Calculated properties

crystal; space group; case; theory; result; experimental value
NbAu3; P63/mmc; -; r2SCAN meta-GGA; density of states within about 0.2 eV of the Fermi level 0.912 states/eV per atom; -
L12 MnPt3; Pm-3m; +2% biaxial strain in the (111) plane, other dimensions held; LDA (VWN); "density of states within about 0.2 eV of the Fermi level 0.889 states/eV per atom; mean Fermi velocity 3.772 10⁵ m/s; spin polarisation near the Fermi level 25.25 %; largest spin moment on one atom 3.773 μB"; unstrained MnPt3 (Pm-3m): ordered moment = 3.6 μB (for Mn)
Ti2W2C3; Imm2; -; HSE06 hybrid DFT; density of states within about 0.2 eV of the Fermi level 0.295 states/eV per atom; -
D022 VAl3; -; +6.75% shear strain between [100] and [001]; DFT (PBEsol); "density of states within about 0.2 eV of the Fermi level 0.251 states/eV per atom; mean Fermi velocity 2.014 10⁵ m/s; energy relative to the unstrained cell 22.09 meV/atom; shear stress 7.298 GPa"; -
TiNi2Si; P63/mmc; on the lattice of ScNi2Si; AM05; density of states within about 0.2 eV of the Fermi level 0.843 states/eV per atom; -
ReRh2; Immm; -; rev-vdW-DF2; "density of states within about 0.2 eV of the Fermi level 0.900 states/eV per atom; mean Fermi velocity 4.511 10⁵ m/s"; -
Nb6VAl; Cmmm; -; r2SCAN meta-GGA; density of states within about 0.2 eV of the Fermi level 1.100 states/eV per atom; -
BaScPd2Ga2; P-3m1; on the lattice of BaYPd2Ga2; r2SCAN meta-GGA; "density of states within about 0.2 eV of the Fermi level 0.793 states/eV per atom; Drude plasma energy (mean over directions) 3.733 eV; Drude plasma energy (in the basal plane) 4.418 eV; resistivity times mean free path, ρλ (mean over directions) 16.48 10⁻¹⁶ Ω m²; resistivity times mean free path, ρλ (in the basal plane) 12.25 10⁻¹⁶ Ω m²; resistivity times mean free path, ρλ (along c) 53.25 10⁻¹⁶ Ω m²"; -
Mg4RhPd2Au; R-3m; +1% uniaxial strain along [0001]; r2SCAN meta-GGA; "density of states within about 0.2 eV of the Fermi level 0.401 states/eV per atom; energy relative to the unstrained cell 0.763 meV/atom; uniaxial stress, positive in tension 1.548 GPa"; -
Ti4TaW3Al2; P4mm; -; SCAN; density of states within about 0.2 eV of the Fermi level 0.716 states/eV per atom; -
LaTi2Zn4; I4/mmm; -; HSE06 hybrid DFT; density of states within about 0.2 eV of the Fermi level 0.466 states/eV per atom; -
AuZnGe; F-43m; -; HSE06 hybrid DFT; "density of states within about 0.2 eV of the Fermi level 0.248 states/eV per atom; mean Fermi velocity 12.42 10⁵ m/s; shear modulus (Hill average) 16.89 GPa; Young's modulus (Hill average) 47.75 GPa; elastic constant C11 104.7 GPa; elastic constant C12 85.51 GPa"; -
CdI2-type ZrTe2; -; +4.5% uniaxial strain along [1-100]; MS0; "density of states within about 0.2 eV of the Fermi level 0.213 states/eV per atom; mean Fermi velocity 3.718 10⁵ m/s"; -
TiNb5; Cmmm; at 10 GPa; HSE06 hybrid DFT; density of states within about 0.2 eV of the Fermi level 1.059 states/eV per atom; -
SrRhSi; P4/nmm; -; HSE06 hybrid DFT; "density of states within about 0.2 eV of the Fermi level 0.404 states/eV per atom; shear modulus (Hill average) 34.34 GPa; Young's modulus (Hill average) 80.88 GPa; elastic constant C11 147.8 GPa; elastic constant C12 49.05 GPa; elastic constant C13 16.75 GPa"; -
Ba2MgCu; R3m; -; SCAN; "density of states within about 0.2 eV of the Fermi level 0.835 states/eV per atom; mean Fermi velocity 3.794 10⁵ m/s"; -
Mg2PtZn; P63/mmc; -; DFT (PBEsol); "density of states within about 0.2 eV of the Fermi level 0.440 states/eV per atom; shear modulus (Hill average) 31.85 GPa; Young's modulus (Hill average) 85.59 GPa; elastic constant C11 156.2 GPa; elastic constant C12 94.27 GPa; elastic constant C13 48.18 GPa"; -
Sc4ZrN4; I4/m; -; OFR2; density of states within about 0.2 eV of the Fermi level 0.325 states/eV per atom; -
Au5Cd; P-62m; -; TM; density of states within about 0.2 eV of the Fermi level 0.280 states/eV per atom; -
Fe7Ni; Im-3m; -; HSE06 hybrid DFT; "density of states within about 0.2 eV of the Fermi level 0.500 states/eV per atom; spin polarisation near the Fermi level -61.62 %; largest spin moment on one atom 3.084 μB"; -
Cu3Cd; Pm-3m; on the lattice of Au3Cd; DFT (PBEsol); "density of states within about 0.2 eV of the Fermi level 0.351 states/eV per atom; Drude plasma energy (mean over directions) 8.156 eV; resistivity times mean free path, ρλ (mean over directions) 8.477 10⁻¹⁶ Ω m²"; -
Ag4CdN2; R-3m; -; HSE06 hybrid DFT; density of states within about 0.2 eV of the Fermi level 0.131 states/eV per atom; -
Hf2SiC; P63/mmc; on the lattice of Hf2SiN; HSE06 hybrid DFT; density of states within about 0.2 eV of the Fermi level 0.229 states/eV per atom; -
Y4FeRuNi2; I4/mmm; -2.25% biaxial strain in the (110) plane; DFT-LDA; density of states within about 0.2 eV of the Fermi level 0.521 states/eV per atom; -